* gas-phase oxidative addition WCp2 + GeH4 → WH(GeH3)Cp2: transition-state theory with Eckart tunneling on PBE0-D3(BJ)//ωB97X-D3(BJ) (remark: the same calculation in ωB97M-V missed its lab check on rates; spin-contaminated; needs a change of spin, so may be far slower; another path, which needs no crossing of spins, may set the rate; may be far slower at low pressure; strong spin-orbit coupling is left out) log10 of the rate constant in cm³ molecule⁻¹ s⁻¹ (100 °C, singlet path, high-pressure limit) -15.8, log10 of the rate constant in cm³ molecule⁻¹ s⁻¹ (200 °C, singlet path, high-pressure limit) -15.1, log10 of the rate constant in cm³ molecule⁻¹ s⁻¹ (300 °C, singlet path, high-pressure limit) -14.6, log10 of the rate constant in cm³ molecule⁻¹ s⁻¹ (400 °C, singlet path, high-pressure limit) -14.3
* protolytic elimination of HF from RuO(NH₂)F₃ + NH₃ to form RuO(NH₂)₂F₂ in the gas phase: transition-state theory with Eckart tunneling on CCSD(T)//ωB97X-D3(BJ) (remark: the same calculation in ωB97M-V missed its lab check on rates; overstated, as the saddle lies below the reactants; its basis overbinds saddles with such heavy atoms, so the barrier is probably too low) log10 of the rate constant in cm³ molecule⁻¹ s⁻¹ (100 °C, high-pressure limit) -10.5, log10 of the rate constant in cm³ molecule⁻¹ s⁻¹ (200 °C, high-pressure limit) -11.2, log10 of the rate constant in cm³ molecule⁻¹ s⁻¹ (300 °C, high-pressure limit) -11.7, log10 of the rate constant in cm³ molecule⁻¹ s⁻¹ (400 °C, high-pressure limit) -12.0
* the gas-phase abstraction Ni(tmeda)Cl2 + NH2 → Ni(CH3N(CH2)CH2CH2N(CH3)CH3)Cl2 + NH3, tmeda: tetramethylethylenediamine: transition-state theory with Eckart tunneling on PBE0-D3(BJ)//ωB97X-D3(BJ) (ωB97X-V for some structures) (remark: not checked against measurements; spin-contaminated) log10 of the rate constant in cm³ molecule⁻¹ s⁻¹ (100 °C, high-pressure limit) -18.6, log10 of the rate constant in cm³ molecule⁻¹ s⁻¹ (200 °C, high-pressure limit) -17.8, log10 of the rate constant in cm³ molecule⁻¹ s⁻¹ (300 °C, high-pressure limit) -17.3, log10 of the rate constant in cm³ molecule⁻¹ s⁻¹ (400 °C, high-pressure limit) -16.8
* the gas-phase protolysis Ta(CH3O)Br4 + CH3OH → Ta(CH3O)2Br3 + HBr: transition-state theory with Eckart tunneling on PBE0-D3(BJ)//ωB97X-D3(BJ) (remark: the same calculation in ωB97M-V missed its lab check on rates; overstated, as the saddle lies below the reactants) log10 of the rate constant in cm³ molecule⁻¹ s⁻¹ (100 °C, high-pressure limit) -14.0, log10 of the rate constant in cm³ molecule⁻¹ s⁻¹ (200 °C, high-pressure limit) -14.2, log10 of the rate constant in cm³ molecule⁻¹ s⁻¹ (300 °C, high-pressure limit) -14.3, log10 of the rate constant in cm³ molecule⁻¹ s⁻¹ (400 °C, high-pressure limit) -14.3
* ligand redistribution SiH₂I₂(g) + SnCl₄(g) → SiHClI₂(g) + SnHCl₃(g): transition-state theory with Eckart tunneling on r²SCAN-D4//ωB97X-D3(BJ) (remark: not checked against measurements) log10 of the rate constant in cm³ molecule⁻¹ s⁻¹ (100 °C, high-pressure limit) -30.7, log10 of the rate constant in cm³ molecule⁻¹ s⁻¹ (200 °C, high-pressure limit) -27.5, log10 of the rate constant in cm³ molecule⁻¹ s⁻¹ (300 °C, high-pressure limit) -25.5, log10 of the rate constant in cm³ molecule⁻¹ s⁻¹ (400 °C, high-pressure limit) -24.0
* the gas-phase reaction HfCl4 + SiH3OSiOSiH3 → Hf(SiCl(OSiH3)2)Cl3, second reactant: a molecular model of a twofold Si, which is a silylene; surface modeled: silica: transition-state theory with Eckart tunneling on ωB97M-V//ωB97X-D3(BJ) (remark: not checked against measurements; overstated, as the saddle lies below the reactants) log10 of the rate constant in cm³ molecule⁻¹ s⁻¹ (100 °C, high-pressure limit) -11.0, log10 of the rate constant in cm³ molecule⁻¹ s⁻¹ (200 °C, high-pressure limit) -11.9
* gas-phase oxygen transfer Mo(EtCp)2 + N2O → MoO(EtCp)2 + N2: transition-state theory with Eckart tunneling on PW6B95-D3(BJ)//ωB97X-D3(BJ) (remark: the same calculation in ωB97M-V missed its lab check on rates; in ωB97M-V at 300 °C it's limited by collisions, so only an upper bound; needs a change of spin, so may be far slower; another path, which needs no crossing of spins, may set the rate; overstated, as the saddle lies below the reactants; a far lower saddle may exist) log10 of the rate constant in cm³ molecule⁻¹ s⁻¹ (100 °C, singlet path, high-pressure limit) -9.4, log10 of the rate constant in cm³ molecule⁻¹ s⁻¹ (200 °C, singlet path, high-pressure limit) -9.4, log10 of the rate constant in cm³ molecule⁻¹ s⁻¹ (300 °C, singlet path, high-pressure limit) -9.4, log10 of the rate constant in cm³ molecule⁻¹ s⁻¹ (400 °C, singlet path, high-pressure limit) -9.5
* formation of Ti(CH₂)Cl₃ and H₂ from Ti(CH₃)Cl₃ and a free H atom via gas-phase abstraction: transition-state theory with Eckart tunneling on PW6B95-D3(BJ)//ωB97X-D3(BJ) (remark: not checked against measurements) log10 of the rate constant in cm³ molecule⁻¹ s⁻¹ (100 °C, high-pressure limit) -13.1, log10 of the rate constant in cm³ molecule⁻¹ s⁻¹ (200 °C, high-pressure limit) -12.6, log10 of the rate constant in cm³ molecule⁻¹ s⁻¹ (300 °C, high-pressure limit) -12.2, log10 of the rate constant in cm³ molecule⁻¹ s⁻¹ (400 °C, high-pressure limit) -12.0
* gas-phase ligand exchange MoO2I2 + Al(N(CH3)2)3 → MoO2(N(CH3)2)I + Al(N(CH3)2)2I: transition-state theory with Eckart tunneling on PBE0-D3(BJ)//ωB97X-D3(BJ) (remark: not checked against measurements; overstated, as the saddle lies below the reactants; the pair may be trapped as a complex) log10 of the rate constant in cm³ molecule⁻¹ s⁻¹ (100 °C, high-pressure limit) -11.0, log10 of the rate constant in cm³ molecule⁻¹ s⁻¹ (200 °C, high-pressure limit) -12.3, log10 of the rate constant in cm³ molecule⁻¹ s⁻¹ (300 °C, high-pressure limit) -13.1, log10 of the rate constant in cm³ molecule⁻¹ s⁻¹ (400 °C, high-pressure limit) -13.6
* the gas-phase ligand exchange HfH2F2 + SiH4 → HfH3F + SiH3F: transition-state theory with Eckart tunneling on PW6B95-D3(BJ)//ωB97X-D3(BJ) (remark: not checked against measurements) log10 of the rate constant in cm³ molecule⁻¹ s⁻¹ (100 °C, high-pressure limit) -26.9, log10 of the rate constant in cm³ molecule⁻¹ s⁻¹ (200 °C, high-pressure limit) -24.0, log10 of the rate constant in cm³ molecule⁻¹ s⁻¹ (300 °C, high-pressure limit) -22.1, log10 of the rate constant in cm³ molecule⁻¹ s⁻¹ (400 °C, high-pressure limit) -20.7
* gas-phase oxidative addition Ru(cymene) + H2S → RuH(cymene)(SH), cymene: p-cymene: transition-state theory with Eckart tunneling on PW6B95-D3(BJ)//ωB97X-D3(BJ) (ωB97X-V for some structures) (remark: the same calculation in ωB97M-V missed its lab check on rates; in ωB97M-V at 300 °C it's limited by collisions, so only an upper bound; needs a change of spin, so may be far slower; overstated, as the saddle lies below the reactants; may be far slower at low pressure) log10 of the rate constant in cm³ molecule⁻¹ s⁻¹ (100 °C, triplet path, high-pressure limit) -9.4, log10 of the rate constant in cm³ molecule⁻¹ s⁻¹ (200 °C, triplet path, high-pressure limit) -9.3, log10 of the rate constant in cm³ molecule⁻¹ s⁻¹ (300 °C, triplet path, high-pressure limit) -9.3, log10 of the rate constant in cm³ molecule⁻¹ s⁻¹ (400 °C, triplet path, high-pressure limit) -9.3
* gas-phase ligand exchange Rh(MeCp)(chd) + Al(CH3)3 → Rh(CH3)(chd) + Al(MeCp)(CH3)2, chd: 1,3-cyclohexadiene: transition-state theory with Eckart tunneling on PW6B95-D3(BJ)//ωB97X-D3(BJ) (remark: not checked against measurements; in ωB97M-V at 300 °C it's limited by the products' separation, so only an upper bound) log10 of the rate constant in cm³ molecule⁻¹ s⁻¹ (100 °C, high-pressure limit) -33.2, log10 of the rate constant in cm³ molecule⁻¹ s⁻¹ (200 °C, high-pressure limit) -27.9, log10 of the rate constant in cm³ molecule⁻¹ s⁻¹ (300 °C, high-pressure limit) -24.4, log10 of the rate constant in cm³ molecule⁻¹ s⁻¹ (400 °C, high-pressure limit) -21.9